Simulation summary

With HSE06, we obtain for La4Ge2C in Cmce, No. 64 a computed band-gap energy of 0.00 eV.
Calculations on C3H6Cl4CuN2O in P21/c, No. 14 with r2SCAN+rVV10 yield a computed band-gap energy of 1.13 eV.
With GW (G0W0 from r2SCAN), we obtain for PbTiO4 in I41md, No. 109 a computed band-gap energy of 2.32 eV.
With r2SCAN+rVV10, we obtain for CuZn2SbSe4 in I-42m, No. 121 a computed band-gap energy of 0.60 eV.
Calculations on Ca2CuRh3O8 in Cm, No. 8 with HSE06 yield a computed band-gap energy of 0.83 eV.
Calculations on AgMnIn2Se4 in Fmm2, No. 42 with HSE06 yield a computed band-gap energy of 0.00 eV.
With r²SCAN, we obtain for LiSr2ScB4O10 in P21/c a computed band-gap energy of 5.40 eV.
Calculations on CrTeSe4 in C2/m, No. 12 with HSE06 yield a computed band-gap energy of 0.13 eV.
Calculations on MnGe6Se8 in R-3, No. 148 with HSE06 yield a computed band-gap energy of 0.10 eV.
With HSE06, we obtain for CsNd2CuS4 in Cmcm, No. 63 (remark: 4f levels left out) a computed band-gap energy of 1.79 eV.
Calculations on Pt9Al2Sn in P4/mmm with r²SCAN yield a computed band-gap energy of 0.00 eV.
With HSE06, we obtain for PrCrO4Cl in C2/m, No. 12 (remark: 4f levels left out) a computed band-gap energy of 2.77 eV.
Calculations on C14H9ClN2 in P21 with HSE06 yield a computed band-gap energy of 3.27 eV.
Calculations on DyAlO3 in Pnma, No. 62 with HSE06 (remark: 4f levels left out) yield a computed band-gap energy of 7.46 eV.
Calculations on Tc2SbO6 in C2/c, No. 15 with HSE06 yield a computed band-gap energy of 0.58 eV.
With HSE06, we obtain for Lu2O2(O2) in C2/m, No. 12 a computed band-gap energy of 5.93 eV.
Calculations on C13H9ClN2O4 in P-1, No. 2 with HSE06 yield a computed band-gap energy of 3.21 eV.
With r²SCAN, we obtain for Sc5Ge2Sb in I4/mcm, No. 140 a computed band-gap energy of 0.00 eV.
With r2SCAN+rVV10, we obtain for C6H8ClNO3 in P21/c, No. 14 a computed band-gap energy of 3.24 eV.
With GW (G0W0 from r2SCAN), we obtain for CaBi4S7 in Cm, No. 8 a computed band-gap energy of 1.73 eV.
Calculations on Hf3PdAl3Ge2 in P-62m with r²SCAN yield a computed band-gap energy of 0.00 eV.
Calculations on Ti3Pd4Sb4 in I-42m, No. 121 with HSE06 yield a computed band-gap energy of 0.96 eV.
With r²SCAN, we obtain for La2Au2As3 in C2/m, No. 12 a computed band-gap energy of 0.00 eV.
Calculations on C12H17Cl2NO4 in P-1, No. 2 with r2SCAN+rVV10 yield a computed band-gap energy of 1.37 eV.
With HSE06, we obtain for Pd2Cu3Au3 in Immm a computed band-gap energy of 0.00 eV.
With HSE06, we obtain for C2H8N4O4S2 in P-1, No. 2 a computed band-gap energy of 4.01 eV.
With HSE06, we obtain for KNaCe2Se4 in P2/m, No. 10 a computed band-gap energy of 2.99 eV.
Calculations on orthorhombic CaGeO3 perovskite with HSE06 yield a computed band-gap energy of 3.89 eV.
With r²SCAN, we obtain for PtTi6N4 in Cmcm, No. 63 a computed band-gap energy of 0.00 eV.
With HSE06, we obtain for KLiMn2F6 in R3, No. 146 a computed band-gap energy of 5.24 eV.
With HSE06, we obtain for K3Al2Sb3 in Cmcm a computed band-gap energy of 1.09 eV.
Calculations on C9H20N4 in Cmc21 with HSE06 yield a computed band-gap energy of 6.06 eV.